Y_Zr–V_O complex at the 180° (010) domain wall in orthorhombic Pca2_1 ZrO<sub>2</sub> (Pbca-like DW, reversed tetragonal mode, in-register polar layers, q = +1, pair at nonpolar parent positions (0, 0, 0) and (0.25, -0.25, 0.25), O site (CN = 3), A<sub>DW</sub> = 54 Å² per pair, DW motion via the through-cation-plane O path) was studied in LDA on r2SCAN+rVV10 geometries (remark: not checked against measurements), where its barrier for the same area of wall without the defect equals 0.690 eV.
Within HSE06 on r2SCAN+rVV10 geometries, nitrogen substituted on the oxygen site at the 180° domain wall on (010) in ferroelectric Pca2_1 HfO<sub>2</sub> (sign-flipped tetragonal distortion, zero polar-layer shift, Pbca-like at the wall, q = -1, defect at x = 0.25, y = 0.25, z = 0.25 of the nonpolar parent cell, 4-fold O site, areal density 1/(53 Å²) on the wall, wall migration with oxygen passing through the plane of cations) (remark: not checked against measurements) is found to have a barrier for the same area of wall without the defect of 0.930 eV.
Li_Zn at the 180° (21-30) domain wall in wurtzite ZnO (kinked IDB*, kink spacing 2½ cells, migrating by kink motion, charge state -1, one defect per 89 Å² of wall) was studied in HSE06 on r2SCAN+rVV10 geometries (remark: not checked against measurements), where its barrier for the same area of wall without the defect equals 0.486 eV.
Within r2SCAN on r2SCAN+rVV10 geometries, Sc in place of Al paired with O in place of N at the 180° domain wall on (10-10) in wurtzite AlN (the zigzag inversion boundary IDB*, charge +1, defect at (0.333, 0.667, 0) and (-0.333, 0.333, 0) of the non-polar parent's cell, one defect per 185 Å² of wall, wall moving held flat) (remark: not checked against measurements) is found to have a barrier for the same area of wall without the defect of 6.017 eV.
Within PBEsol on r2SCAN+rVV10 geometries, Al_Zr–V_O complex at the 180° (100) domain wall in orthorhombic Pca2_1 ZrO<sub>2</sub> (with the tetragonal pattern reversed and the polar layers in register, charge +1, defect at (0, 0, 0) and (0.25, -0.25, -0.25) of the non-polar parent's cell, 3-fold O site, one defect per 51 Å² of wall, wall moving with oxygen crossing the cation plane) (remark: not checked against measurements) is found to have a barrier for the same area of wall without the defect of 0.086 eV.
Be_Ga at the 180° (10-10) domain wall in wurtzite GaN (zigzag inversion domain boundary (IDB*), charge state q = -1, one defect per 99 Å² of wall, planar wall motion) was studied in r2SCAN on r2SCAN+rVV10 geometries (remark: not checked against measurements), where its barrier for the same area of wall without the defect equals 3.418 eV.
O in place of N at the 180° domain wall on (10-10) in wurtzite AlN (the zigzag inversion boundary IDB*, at -2% biaxial strain across the polar axis, charge +1, one defect per 92 Å² of wall, wall moving held flat) was studied in r2SCAN on r2SCAN+rVV10 geometries (remark: not checked against measurements), where its barrier for the same area of wall without the defect equals 3.798 eV.
a vacancy of O at the 180° domain wall on (010) in polar orthorhombic (Pca21) ZrO2 (with the tetragonal pattern reversed and the polar layers in register, which is locally Pbca, charge +2, defect at (0.25, 0.25, 0.25) of the non-polar parent's cell, 4-fold O site, one defect per 54 Å² of wall, wall moving with oxygen crossing the cation plane) was studied in PBEsol on r2SCAN+rVV10 geometries (remark: not checked against measurements), where its barrier for the same area of wall without the defect equals 0.650 eV.
wz-AlN with V_N at the 180° DW on (21-30) (kinked IDB*, kink spacing 2½ cells, migrating by kink motion, charge state +3, one defect per 123 Å² of wall) was studied in HSE06 on r2SCAN+rVV10 geometries (remark: not checked against measurements), where its barrier for the same area of wall without the defect equals 1.497 eV.
Within r2SCAN+rVV10, a proton bound to O at the head-to-tail 90° domain wall on (011) in polar orthorhombic (Pca21) HfO2 (a twin that exchanges b and c, by the operation (a,c,b), charge +1, defect at (0.25, 0.75, 0.25) of the non-polar parent's cell, O site 3-fold in one domain and 4-fold in the other, one defect per 74 Å² of wall, wall moving with oxygen staying in its cation tetrahedron) (remark: not checked against measurements) is found to have a barrier for the same area of wall without the defect of 0.069 eV.
tantalum substituted on the hafnium site at the 180° domain wall on (010) in ferroelectric Pca2_1 HfO<sub>2</sub> (tetragonal order retained and polar layers in registry across the DW, defect charge +1, site (0, 0, 0) of the nonpolar reference cell, 1 defect/53 Å² of DW, DW propagation by intra-tetrahedral O displacement) was studied in PBEsol on r2SCAN+rVV10 geometries (remark: not checked against measurements), where its barrier for the same area of wall without the defect equals 0.234 eV.
Within r2SCAN+rVV10, Zr in place of Hf at the 180° domain wall on (010) in polar orthorhombic (Pca21) Hf0.5Zr0.5O2 (with the tetragonal pattern kept and the polar layers in register, cations ordered in planes that alternate along c, at -2% biaxial strain across the polar axis, charge 0, defect at (0, 0, 0) of the non-polar parent's cell, one defect per 53 Å² of wall, wall moving with oxygen staying in its cation tetrahedron) (remark: not checked against measurements) is found to have a barrier for the same area of wall without the defect of 0.116 eV.
Within PBEsol on r2SCAN+rVV10 geometries, La_Hf–V_O complex at the 180° (100) domain wall in orthorhombic Pca2_1 Hf<sub>0.5</sub>Zr<sub>0.5</sub>O<sub>2</sub> (with the tetragonal pattern reversed and the polar layers in register, cations ordered in planes that alternate along c, charge +1, defect at (0, 0, 0) and (-0.25, -0.25, -0.25) of the non-polar parent's cell, 3-fold O site, one defect per 51 Å² of wall, wall moving with oxygen crossing the cation plane) (remark: not checked against measurements) is found to have a barrier for the same area of wall without the defect of 0.116 eV.
Si in place of Hf at the 180° domain wall on (100) in polar orthorhombic (Pca21) Hf0.5Zr0.5O2 (with the tetragonal pattern kept and the polar layers in register, cations ordered in planes that alternate along c, charge 0, defect at (0, 0, 0) of the non-polar parent's cell, one defect per 51 Å² of wall, wall moving with oxygen staying in its cation tetrahedron) was studied in HSE06 on r2SCAN+rVV10 geometries (remark: not checked against measurements; depends on the cell's width), where its barrier for the same area of wall without the defect equals 0.297 eV.
strontium substituted on the hafnium site at the 180° domain wall on (100) in ferroelectric Pca2_1 HfO<sub>2</sub> (tetragonal order retained and polar layers in registry across the DW, defect charge -2, site (0, 0, 0) of the nonpolar reference cell, 1 defect/51 Å² of DW, DW propagation by intra-tetrahedral O displacement) was studied in PBEsol on r2SCAN+rVV10 geometries (remark: not checked against measurements; depends on the cell's width), where its barrier for the same area of wall without the defect equals 0.321 eV.
Al_Hf–V_O complex at the 180° (010) domain wall in orthorhombic Pca2_1 HfO<sub>2</sub> (tetragonal order retained and polar layers in registry across the DW, defect charge +1, sites (0, 0, 0) and (0.25, -0.25, -0.25) of the nonpolar reference cell, O site coordination 3, 1 pair/53 Å² of DW, DW propagation by intra-tetrahedral O displacement) was studied in HSE06 on r2SCAN+rVV10 geometries (remark: not checked against measurements), where its barrier for the same area of wall without the defect equals 0.254 eV.
Within PBEsol on r2SCAN+rVV10 geometries, Fe in place of Ti paired with a vacancy of O at the head-to-tail 90° domain wall on (101) in tetragonal PbTiO3 (charge +1, defect at (0.5, 0.5, 0.5) and (1, 0.5, 0.5) of the non-polar parent's cell, one defect per 89 Å² of wall) (remark: not checked against measurements; a lower bound) is found to have a barrier for the same area of wall without the defect of 0.047 eV.
Within HSE06 on r2SCAN+rVV10 geometries, scandium substituted on the hafnium site at the 180° domain wall on (010) in ferroelectric Pca2_1 Hf<sub>0.5</sub>Zr<sub>0.5</sub>O<sub>2</sub> (wall propagation with O ions staying in their original cation tetrahedra, tetragonal pattern conserved, in-register polar layers, layer-by-layer cation alternation along the c axis, defect in charge state -1 at (0, 0, 0) of the nonpolar parent phase's cell, 1 defect per 53 Å² of domain wall) (remark: not checked against measurements) is found to have a barrier for the same area of wall without the defect of 0.145 eV.
a substitutional Nd atom occupying the Li site at the (11-20) wall between 180° domains in R3c LiNbO<sub>3</sub> (Y-type wall, q = +2, defect at (0.25, 0.25, 0.25) in the rhombohedral cell of the paraelectric parent, 82 Å² of wall per defect) was studied in r2SCAN+rVV10 (remark: not checked against measurements), where its barrier for the same area of wall without the defect equals 0.212 eV.
an O–H⁺ bonded proton at the (010)-plane 180° domain wall in Pca2₁ orthorhombic Hf<sub>0.5</sub>Zr<sub>0.5</sub>O<sub>2</sub> (tetragonal mode preserved across the wall, polar layers in registry, layered cation order along c, q = +1, defect at (0.25, 0.75, 0.25) in the nonpolar parent cell, 3-fold coordinated O site, one defect per 53 Å² of wall, wall motion with O remaining in its cation tetrahedron) was studied in PBEsol on r2SCAN+rVV10 geometries (remark: not checked against measurements), where its barrier for the same area of wall without the defect equals 0.127 eV.
Within PBEsol on r2SCAN+rVV10 geometries, W in place of Hf at the 180° domain wall on (010) in polar orthorhombic (Pca21) Hf0.5Zr0.5O2 (with the tetragonal pattern kept and the polar layers in register, cations ordered in planes that alternate along c, charge +2, defect at (0, 0, 0) of the non-polar parent's cell, one defect per 53 Å² of wall, wall moving with oxygen staying in its cation tetrahedron) (remark: not checked against measurements) is found to have a barrier for the same area of wall without the defect of 0.127 eV.
yttrium substituted on the hafnium site at the 180° domain wall on (010) in ferroelectric Pca2_1 HfO<sub>2</sub> (with the tetragonal pattern reversed and the polar layers in register, which is locally Pbca, at +1% biaxial strain across the polar axis, charge -1, defect at (0, 0, 0) of the non-polar parent's cell, one defect per 53 Å² of wall, wall moving with oxygen crossing the cation plane) was studied in PBEsol on r2SCAN+rVV10 geometries (remark: not checked against measurements), where its barrier for the same area of wall without the defect equals 0.836 eV.
Within r2SCAN+rVV10, barium substituted on the hafnium site at the 180° domain wall on (010) in ferroelectric Pca2_1 Hf<sub>0.5</sub>Zr<sub>0.5</sub>O<sub>2</sub> (Pbca-type DW (tetragonal-mode reversal, no polar-layer shift), alternating (001) cation planes, charge state -2, defect site (0, 0, 0) of the nonpolar parent, 53 Å² of DW per defect, DW migration with O crossing the cation plane) (remark: not checked against measurements) is found to have a barrier for the same area of wall without the defect of 0.743 eV.
Within LDA on r2SCAN+rVV10 geometries, Si_Al at the 180° (21-30) domain wall in wurtzite AlN (kinked IDB* (one kink per 2½ cells) advancing by kink motion, +4% biaxial strain in the plane normal to the polar axis, defect charge +1, wall area per defect 83 Å²) (remark: not checked against measurements) is found to have a barrier for the same area of wall without the defect of 0.598 eV.
Within LDA on r2SCAN+rVV10 geometries, Y in place of Hf paired with a vacancy of O at the 180° domain wall on (100) in polar orthorhombic (Pca21) Hf0.5Zr0.5O2 (with the tetragonal pattern reversed and the polar layers in register, cations ordered in planes that alternate along c, charge +1, defect at (0, 0, 0) and (-0.25, -0.25, 0.25) of the non-polar parent's cell, 3-fold O site, one defect per 51 Å² of wall, wall moving with oxygen crossing the cation plane) (remark: not checked against measurements) is found to have a barrier for the same area of wall without the defect of 0.138 eV.
Within HSE06 on r2SCAN+rVV10 geometries, La in place of Hf at the 180° domain wall on (010) in polar orthorhombic (Pca21) HfO2 (with the tetragonal pattern reversed and the polar layers in register, which is locally Pbca, charge -1, defect at (0, 0, 0) of the non-polar parent's cell, one defect per 53 Å² of wall, wall moving with oxygen crossing the cation plane) (remark: not checked against measurements) is found to have a barrier for the same area of wall without the defect of 0.930 eV.
Mg in place of Al at the 180° domain wall on (21-30) in wurtzite AlN (an IDB* with a kink every 2½ cells, whose step moves those kinks, charge -1, one defect per 123 Å² of wall) was studied in r2SCAN+rVV10 (remark: not checked against measurements), where its barrier for the same area of wall without the defect equals 1.518 eV.
Within PBEsol on r2SCAN+rVV10 geometries, Gd_Hf–V_O complex at the 180° (010) domain wall in orthorhombic Pca2_1 HfO<sub>2</sub> (Pbca-like DW, reversed tetragonal mode, in-register polar layers, q = +1, pair at nonpolar parent positions (0, 0, 0) and (0.25, -0.25, -0.25), O site (CN = 3), A<sub>DW</sub> = 53 Å² per pair, DW motion via the through-cation-plane O path) (remark: not checked against measurements) is found to have a barrier for the same area of wall without the defect of 0.806 eV.
H<sub>i</sub>• bound to lattice nitrogen at the (21-30) 180° domain boundary of wurtzite GaN (kinked IDB*, kink spacing 2½ cells, migrating by kink motion, charge state +1, one defect per 87 Å² of wall) was studied in PBEsol on r2SCAN+rVV10 geometries (remark: not checked against measurements), where its barrier for the same area of wall without the defect equals 1.095 eV.
a proton bound to O at the 180° domain wall on (11-20) in R3c LiTaO3 (Y-type wall, q = +1, defect at (0.25, 0.625, 0.875) in the rhombohedral cell of the paraelectric parent, 81 Å² of wall per defect) was studied in LDA on r2SCAN+rVV10 geometries (remark: not checked against measurements), where its barrier for the same area of wall without the defect equals 0.126 eV.
V_O point defect at the 180° DW on (010) in o-HfO<sub>2</sub> (Pca2_1) (sign-flipped tetragonal distortion, zero polar-layer shift, Pbca-like at the wall, q = +1, defect at x = 0.25, y = 0.25, z = 0.25 of the nonpolar parent cell, 4-fold O site, areal density 1/(53 Å²) on the wall, wall migration with oxygen passing through the plane of cations) was studied in LDA on r2SCAN+rVV10 geometries (remark: not checked against measurements), where its barrier for the same area of wall without the defect equals 0.840 eV.
Within LDA on r2SCAN+rVV10 geometries, C_N at the 180° (11-20) domain wall in wurtzite AlN (armchair domain wall, defect charge -1, wall area per defect 107 Å², moving as a flat plane) (remark: not checked against measurements) is found to have a barrier for the same area of wall without the defect of 1.946 eV.